Calculations on KZnCoH6 [No. 149] (keeping the RbZnCoH6 lattice) with r2SCAN yield a C33 of 45.56 GPa, a C44 of 6.31 GPa, a Voigt-Reuss-Hill Poisson ratio ν_VRH of 0.286, an isotropic aggregate VP of 4.394 km/s, an aggregate shear-wave velocity VS of 2.407 km/s and an elastic-constant Debye temperature TD of 355.7 K. With PBEsol+DMFT, we obtain for Mn3Co4Ga [No. 123] a maximum dynamically screened moment of a d shell in the paramagnetic state of 3.212 μ_B and a largest instantaneous d-shell magnetic moment of 3.444 μ_B. Calculations on C3H5N3O8 [No. 36] (-1.5% (001) biaxial strain, out-of-plane dimension fixed) with revPBE0 yield a theoretical band-gap energy of 6.40 eV. With TASK, we obtain for Pb3SnSe3Te [No. 38] (remark: doubtful) a directionally averaged hole effective mass (harmonic mean) of 0.102 m₀. Calculations on HfNbF6 [No. 225] with r2SCAN yield an average DOS within approximately ±0.2 eV of the Fermi level of 1.345 states/eV per atom. Calculations on HfTi2VN4 [No. 8] with MACE-MPA-0 (machine-learned potential) yield a modulus of rigidity (Hill average) of 130.8 GPa, a Young's modulus (Voigt–Reuss–Hill average) of 332.5 GPa, a highest phonon frequency at q = 0 for the cell used in the calculation of 549.9 cm^-1, a Voigt-Reuss-Hill Poisson ratio ν_VRH of 0.271, an isotropic aggregate VP of 7.229 km/s and an aggregate shear-wave velocity VS of 4.052 km/s. With r²SCAN-L, we obtain for PbOsF6 [No. 148] a maximum site-projected spin moment of 1.562 μ_B. Calculations on ZrSn4S7Se3 [P3m1] with r²SCAN0 yield a theoretical direct band gap of 2.830 eV. With HISS, we obtain for Mn2Ni2Au [No. 127] (keeping the Ti2Ni2Au lattice) a magnetic moment of 1.99 μ_B/atom. Calculations on Y3CuAg2Ga3 [No. 189] with PET-MAD-S 1.6 (machine-learned potential) yield a modulus of rigidity (Hill average) of 36.16 GPa, a Young's modulus (Voigt–Reuss–Hill average) of 94.23 GPa, a C11 of 113.0 GPa, a C12 of 50.91 GPa, a C13 of 67.69 GPa and a C33 of 123.1 GPa. Calculations on CsK2TlCl4 [No. 10] (biaxial ε∥ = +1.5%, (010) plane) with PBEsol yield an average volume per atom of 33.8 A^3/atom. With EAM (force field), we obtain for FeCo4Pd [P3m1] a bulk modulus of 166 GPa. Calculations on La2CoGa8 [P4/mmm] (+2% uniaxial strain along [100]) with r2SCAN yield an average DOS within approximately ±0.4 eV of the Fermi level of 0.389 states/eV per atom, a strain energy per atom of 3.318 meV atom⁻¹ and a longitudinal stress in uniaxial tension (+) or compression (−) of 2.636 GPa. With HSE06, we obtain for HfSeBr2 [R3m] (remark: doubtful: the cell is unstable against strain in DFT) a C11 of 31.94 GPa, a C12 of 44.58 GPa, a C13 of 4.04 GPa, a C33 of 6.72 GPa and a C44 of 3.63 GPa. With MACE-MPA-0 (machine-learned potential), we obtain for CaP2GeO6 [R-3] (remark: doubtful: it relaxed to a cell whose proportions differ from the given one's by over 8%; without LO-TO splitting) a maximum zone-center phonon frequency (no LO-TO splitting) of 922 cm^-1. With evGW@r²SCAN, we obtain for BiSbSe3 [P21/m] a theoretical direct band gap of 0.899 eV. With r2SCAN, we obtain for ScHfTaO6 [No. 163] a directionally averaged hole effective mass (harmonic mean) of 1.159 m₀, a modulus of rigidity (Hill average) of 94.05 GPa, a Young's modulus (Voigt–Reuss–Hill average) of 240.9 GPa, a C11 of 370.0 GPa and a C12 of 166.5 GPa. With r2SCAN, we obtain for Mg2LaWO6 [No. 146] an average volume per atom of 11.7 A^3/atom. With LDA, we obtain for half-Heusler MgCuSb [F-43m] (remark: without LO-TO splitting) a maximum zone-center phonon frequency (no LO-TO splitting) of 211 cm^-1. Calculations on VTa8 [No. 139] with r2SCAN yield an average DOS within approximately ±0.2 eV of the Fermi level of 1.302 states/eV per atom. With rev-vdW-DF2, we obtain for HfSn2SSe5 [No. 156] (uniaxially strained by +1.5% along [1-100]) a strain energy per atom of 1.702 meV atom⁻¹ and a longitudinal stress in uniaxial tension (+) or compression (−) of 1.454 GPa. With PBEsol, we obtain for Ag2CaSiS4 [No. 31] (biaxial ε∥ = +3%, (001) plane) a median energy of optical excitations of 5.453 eV, a strain energy per atom of 9.085 meV atom⁻¹ and a ⟨σ∥⟩ (tension positive) of 2.233 GPa. Calculations on Nb5Si3 [I4/mcm] (at 4 GPa) with r2SCAN yield a ΔV/V of -1.868 %. With PBEsol, we obtain for TiGe [P-6m2] (on the lattice of SnGe) a magnetic moment of 0.66 μ_B/atom.